DFT results

1. CdPbS2 in P3m1, No. 156, at 3 GPa: GLLB-SC hole conductivity effective mass (directional harmonic mean) 0.703 mₑ
2. YAlO3 in Imma, -1% biaxial strain in the (001) plane: GLLB-SC hole conductivity effective mass (directional harmonic mean) 1.130 mₑ
3. MgCdGeSiO6 in R3: DFT-PBEsol hole conductivity effective mass (directional harmonic mean) 1.992 mₑ
4. Al3B4N7 in Cm, No. 8, at 2 GPa: r2SCAN+rVV10 hole conductivity effective mass (directional harmonic mean) 1.210 mₑ
5. PbFCl-type LaOCl: LAK (remark: doubtful) hole conductivity effective mass (directional harmonic mean) 1.835 mₑ
6. AlGaInP3 in P3m1, No. 156, +0.75% biaxial strain in the (11-20) plane: DFT-PBEsol hole conductivity effective mass (directional harmonic mean) 0.267 mₑ, strain energy 1.167 meV/atom, ⟨σ∥⟩ (tension positive) 1.184 GPa
7. SiO2 in P6222, +2% biaxial strain in the (10-10) plane, other dimensions held: DFT (r2SCAN) (remark: doubtful) hole conductivity effective mass (directional harmonic mean) 2.742 mₑ
8. KCsClI in P4/mmm, at 0.5 GPa: WC (remark: doubtful) hole conductivity effective mass (directional harmonic mean) 0.913 mₑ
9. Ba3ZrHf2O9 in P-3m1: DFT-PBE (remark: doubtful) hole conductivity effective mass (directional harmonic mean) 1.212 mₑ
10. h-BN in P63/mmc, +2% uniaxial strain along [1-100]: r2SCAN+rVV10 (remark: doubtful) hole conductivity effective mass (directional harmonic mean) 1.001 mₑ
11. NbTa2PO10 in Amm2, No. 38: DFT-PBE (remark: doubtful) hole conductivity effective mass (directional harmonic mean) 2.329 mₑ
12. Sc2SnHfO6 in R-3, at 3 GPa: rSCAN hole conductivity effective mass (directional harmonic mean) 1.609 mₑ